First-principles data

AuAg$_{2}$K$_{3}$As$_{2}$ (C2/m)
functional: PBEsol
volume: 26.8 Å3/atom

V3GaC (Cmcm), (110) surface, 11.3 Å film
functional: HSE12
calculated electronic band gap: 0.00 eV